First-principles data

Compound	Case	Method	Remark	Slope of the formation energy with tensile biaxial strain in the (001) plane (charge 0) [meV/%]	Slope of the formation energy with tensile strain under uniaxial stress along [100] (charge 0) [meV/%]
monoclinic HfO₂	Sn–N complex (Sn_Hf–Nᵢ), lowest-energy structure taken separately for each charge	DFT-r2SCAN	the supercell may bias an open shell's anisotropy; not checked against measurements	-152	35